Computed values

rev-vdW-DF2//r2SCAN+rVV10 predicts that CH4 on clean α-Al2O3(1-102) (intact molecule, surface coverage 0.82 nm^-2) has an E_ad (negative values indicate attraction to the surface) of -0.24 eV.
rev-vdW-DF2 gives Ir(EtCp)(cod) adsorbed on Ir(111) precovered with 5.6 CO per nm² (1.61 nm² cell, cod: 1,5-cyclooctadiene) (remark: this method missed its lab check on clean surfaces) an adsorption energy, with more negative values meaning stronger binding of -1.42 eV and a change in E_ads with respect to the pristine surface (positive = less strongly bound) of -0.08 eV.
rev-vdW-DF2 predicts that CH3* on Rh(100) (remark: this method missed its lab check) has an adsorption energy, with more negative values meaning stronger binding of -2.21 eV and an E_form using CH4 gas and H2 gas as references of 0.25 eV.
r2SCAN+rVV10//rev-vdW-DF2 gives Al(CH3)2Cl on Al-terminated NiAl(100) (remark: the same calculation in rev-vdW-DF2 missed its lab check) an adsorption energy, with more negative values meaning stronger binding of -2.16 eV and a formation energy w.r.t. Al(s) + CH4(g) + HCl(g) + H2(g) of -1.93 eV.
rev-vdW-DF2 gives CH3CH2I on the cymene-covered Ru(0001) surface (0.6 cymene nm⁻²) (1.59 nm² cell, cymene: p-cymene) (remark: this method missed its lab check on clean surfaces) an adsorption energy, with more negative values meaning stronger binding of -1.34 eV.
optB88-vdW//rev-vdW-DF2 predicts that CH2CO adsorbed on the Al/Ru-terminated RuAl(110) surface (remark: the same calculation in rev-vdW-DF2 missed its lab check; some starts fell apart, so it may be short-lived) has an adsorption energy, with more negative values meaning stronger binding of -2.06 eV and an E_f [CH4(g)/H2O(g)/H2(g) reference] of 1.72 eV.
HSE06-D3//r2SCAN+rVV10 gives atomic N on α-cristobalite SiO2(101), NH2 coverage 4.9 nm⁻² (θ = 0.61 nm⁻²) (remark: not checked against measurements; the surface is metastable, as it has a lower form; at best metastable, as a reacted form is lower in r2SCAN+rVV10) an E_ad (negative values indicate attraction to the surface) of -0.39 eV and an E_ad referenced to 0.5 N2 of 4.52 eV.
rev-vdW-DF2 predicts that MoCl4 on NH/Mo(321) at a precoverage of 12.6 NH/nm² (in-plane cell area 1.11 nm²) (remark: this method missed its lab check on clean surfaces; it may split as it lands) has an adsorption energy, with more negative values meaning stronger binding of -4.69 eV.
RPBE-D3//r2SCAN+rVV10 predicts that SiMe3(NHSiMe3) adsorbed on Si(110), with one H on each top Si atom (intact molecule, surface coverage 0.80 nm^-2) (remark: not checked against measurements) has an E_ad (negative values indicate attraction to the surface) of -0.47 eV.
RPBE//rev-vdW-DF2 gives SiCl4* on CsCl-structured RuSi(110), Ru/Si-terminated, precovered with 6.2 Cl nm⁻² (in-plane cell area 0.97 nm²) (remark: the same calculation in rev-vdW-DF2 missed its lab check on clean surfaces) an adsorption energy, with more negative values meaning stronger binding of 0.20 eV and a change in E_ads with respect to the pristine surface (positive = less strongly bound) of -0.20 eV.
RPBE-D3//r2SCAN+rVV10 predicts that clean monoclinic HfO2(001) substrate after C2H4 adsorption (intact molecule, surface coverage 0.95 nm^-2) (remark: the surface is metastable, as it has a lower form; a bond of the surface opens) has an E_ad (negative values indicate attraction to the surface) of -0.76 eV.
rev-vdW-DF2 gives MoH2Cp2 adsorbed on Mo/Si-terminated tetragonal MoSi2(110) (remark: this method missed its lab check) an adsorption energy, with more negative values meaning stronger binding of -2.82 eV and a formation energy, ΔE_form, using solid Mo, CH4 gas and H2 gas as references of 8.97 eV.
RPBE//rev-vdW-DF2 predicts that SiH3Cl adsorbed on Si-terminated C54-TiSi2(111) precovered with 5.9 I per nm² (1.36 nm² cell) (remark: the same calculation in rev-vdW-DF2 missed its lab check on clean surfaces; the layer has a lower arrangement that the search missed) has an adsorption energy, with more negative values meaning stronger binding of 0.35 eV.
r2SCAN+rVV10 in VASP predicts that pyridine adsorbed on GaN(10-10), with one F on each top Ga and one H on each top N (intact molecule, surface coverage 1.01 nm^-2) (remark: not checked against measurements) has an E_ad (negative values indicate attraction to the surface) of -0.77 eV.
r2SCAN+rVV10 predicts that methanol adsorbed on clean Ni(100) (intact molecule, surface coverage 1.04 nm^-2) (remark: this method missed its lab check) has an E_ad (negative values indicate attraction to the surface) of -1.03 eV.
optB88-vdW//rev-vdW-DF2 gives AlH3(N(CH3)3) adsorbed on Al-terminated γ-TiAl(110) precovered with 6.6 I per nm² (in-plane cell area 1.37 nm²) (remark: the same calculation in rev-vdW-DF2 missed its lab check on clean surfaces; the layer rearranges into a higher form than its reference, and a lower one may exist; it may split as it lands; may include a further rebuilding of the surface) an adsorption energy, with more negative values meaning stronger binding of -0.81 eV.